Q: What does LAK on r²SCAN geometries give for an O atom (bonded to 1 In, 2 Ga and 1 Zn; 2.82 Å from the defect) at an O vacancy (charge +2; the missing O was bonded to 2 In, 1 Ga and 1 Zn; nearest metals In at 2.3 Å, Zn at 2.4 Å, In at 2.4 Å, Ga at 2.7 Å and Zn at 3.2 Å) in amorphous InGaZnO4 (cooled at 3 K/ps) (remark: such values missed their lab check; a learned potential made the glass)?
A: The ¹⁷O NMR quadrupolar coupling parameter C_Q is -3.39 MHz.

Q: What does HSE06 give for In-site W with added H close to the a-Al2O3/a-In3GaZn2O8 interface (a-In3GaZn2O8 side of interface 1, d = 2.5 Å) (remark: one site in one model; includes a wider rearrangement of the stack; its depth differs with its charge; not checked against measurements)?
A: The DFT reaction energy of passivation against H2 molecules, E_F at mid-gap in amorphous In3GaZn2O8 (negative values exothermic) is -2.53 eV.

Task: estimate the r²SCAN + T-matrix and Boltzmann transport result for H on C's site in 4H-SiC [P63mc] (4H polytype, quasi-cubic (k) C site, charge +1, H relaxed off the site, no free-carrier scattering, 1e20 defects/cm³, averaged over directions) (remark: this method missed its lab check on dopants that give free carriers; the defect's scattering is probably a little low).
Answer: κ_ph at T = 200 K 174 W/m·K, κ_ph at T = 400 K 99.2 W/m·K and κ_ph at T = 600 K 74.1 W/m·K

Task: estimate the LAK on r²SCAN geometries result for an O atom (bonded to 3 Ga; 2.42 Å from the defect) at an O vacancy (charge +2; the missing O was bonded to 4 Ga; nearest metals Ga at 2.1 Å, Ga at 2.1 Å, Ga at 2.1 Å, Ga at 2.2 Å and Ga at 3.3 Å) in a-In-Ga-O (cation ratio In:Ga = 1:2) (remark: such values missed their lab check; a learned potential made the glass).
Answer: ¹⁷O NMR quadrupolar coupling parameter C_Q 6.18 MHz

Q: What does HSE06 ΔSCF on r²SCAN+rVV10 geometries give for an O atom (bonded to H and C, and to Hf of the surface; donating an H bond to O) of intact adsorbed MeOH on amorphous HfO2 with 6.7 OH per nm² (coverage 0.84 per nm²) (remark: its lab check passed, but had no case like this; one small patch, and a learned potential made the glass)?
A: The E_B(O 1s) (adsorbate-free surface E_vac = 0, calibrated to one experimental line) is 537.69 eV and the O 1s BE shift from the substrate signal is 3.34 eV.

Q: What does r²SCAN-D4//ωB97X-D3(BJ) give for gaseous SnCl3(NMe2) (name: trichloro(dimethylamido)tin) (remark: not checked against measurements)?
A: The vertical IP is 8.75 eV, the adiabatic IE is 8.05 eV, the vertical electron affinity is 0.65 eV, the EA_ad is 2.14 eV and the E(neutral) − E(anion) at the anion's equilibrium geometry is 3.16 eV.

Task: estimate the RPBE on rescaled r²SCAN geometries result for an unsupported Ø 0.44 nm nanowire with [111] axial orientation, made of iridium [Fm-3m] (7 atoms per period).
Answer: electronic DOS per atom at the Fermi energy (smearing applied, Fermi energy in the bandgap) 0.466 states/(eV atom)

Q: What does r²SCAN on HSE06 geometries give for iron replacing aluminum (FeAl) in sapphire (aluminium oxide) (charge 0, spin 5/2, about C3 symmetry, nucleus: O with 3 Al at 1.85 to 1.97 Å and 1 Fe at 2.07 Å, 2.07 Å from the atom with the most spin, mean of 3 alike) (remark: in a test radical the isotropic part was over 25% off the all-electron value)?
A: The a_iso(¹⁷O) is -11.3 MHz and the ¹⁷O anisotropic hfi parameter (A∥ − a)/2 is -3.36 MHz.

Q: What does DLPNO-CCSD(T)/CBS//B3LYP-D4 plus ωB97M-V/SMD solvation give for the Si-N cleavage reaction in the SiN_x wet etch by aqueous HF (model cluster SiF3-N(SiH3)2) (with 3 extra explicit water molecules and 1 M etchant, via an associative route) (remark: this method missed its lab check; the change with temperature is unreliable; ωB97M-V's Si-N barriers are far below those from measured etch rates)?
A: The decadic logarithm of the Eyring–Polanyi rate per bond in s⁻¹ at 80 °C with etchant at 1 mol dm⁻³ is 4.5.

Task: estimate the r²SCAN+rVV10//rev-vdW-DF2 result for an adlayer of OH on the Si-terminated (111) surface of C54 TiSi2 (supercell area of 1.36 nm²) (remark: not checked against measurements; the surface itself rearranges; at best metastable in rev-vdW-DF2; may be far too high, as forms that rebuild the surface were set aside).
Answer: E_form per adsorbate (mean, 15.4 nm⁻², reference states H2O(g), H2(g)) -1.17 eV and E_form per adsorbate (mean, 17.6 nm⁻², reference states H2O(g), H2(g)) -1.09 eV

Task: estimate the r²SCAN result for interstitial O in amorphous In-Ga-Zn oxide (In:Ga:Zn = 1:3:2) (charge -1, with O bonded to Ga at 1.88 Å, Ga at 1.96 Å, Zn at 2.09 Å) (remark: a learned potential made the glass).
Answer: net atomic charge of that O from Bader analysis -1.08 e

Q: What does harmonic transition-state theory on optB88-vdW//rev-vdW-DF2 give for the reaction Ni(tmeda)Cl2* → Ni(CH3N(CH3)CH2CHN(CH3)CH3)Cl2* + H* on Al/Ni-terminated NiAl(110) precovered with 12.2 Al per nm² (1.64 nm² cell, tmeda: tetramethylethylenediamine) (remark: the same calculation in rev-vdW-DF2 missed its lab check on clean surfaces' barriers; an adsorbed state may be short-lived; it may split as it lands; the surface itself rearranges; only an estimate, as no saddle converged; may be too fast, as any rise to the separated fragments isn't counted)?
A: The lg(k_fwd/s⁻¹) at 200 °C is 5.3, the lg(k_fwd/s⁻¹) at 300 °C is 6.8 and the lg(k_fwd/s⁻¹) at 400 °C is 7.9.

Task: estimate the PBEsol result for Hf-doped rutile TiO2 (1 Hf replacing Ti in 8 formula units) ((110) film at +2% biaxial strain, space group Cm, the ideal rutile cell's axes a ≤ b, single domain at 0 K and fixed strain) (remark: the same calculation in r2SCAN+rVV10 missed its lab check; functionals disagree on whether it's polar; for one orientation of the dopants; the cell is polar, so this may be a frozen ferroelectric's response; undoped rutile TiO2 comes out much too soft).
Answer: lowest principal value of the static dielectric constant κ 95.9, second-largest eigenvalue of the total (electronic + ionic) dielectric tensor 97.1 and largest principal static dielectric constant 285

Task: estimate the HSE06 result for nitrogen incorporated in place of oxygen in an amorphous In-Ga-O network (In-to-Ga ratio of 2 to 1) (O site originally coordinated by two Ga at 1.85 and 1.87 Å and one In at 2.30 Å) (remark: a learned potential made the glass; not checked against measurements, and a related check on crystals missed; one site in one model; may include the glass's own relaxation).
Answer: transition level (+/-) above E_v 1.91 eV

Task: estimate the rev-vdW-DF2 result for the reaction Rh(cod)(Cp)* → Rh(cyclo[CH2CH2CHCHCH2CHCHCH])(Cp)* + H* on Rh(111) precovered with 5.1 O per nm² (1.57 nm² cell, cod: 1,5-cyclooctadiene).
Answer: breaking C-H bond distance at the TS 1.60 Å, magnitude of the imaginary frequency at the transition state in the rigid-slab approximation 796 cm-1, q_Bader(ads) at the TS 0.45 e and ZPVE correction to the forward barrier height -0.11 eV

Task: estimate the ωB97M-V//ωB97X-D3(BJ) result for the removal of one hydrogen atom from an isolated In(O)H molecule to leave InO (remark: not checked against measurements).
Answer: BDE at 0 K 2.37 eV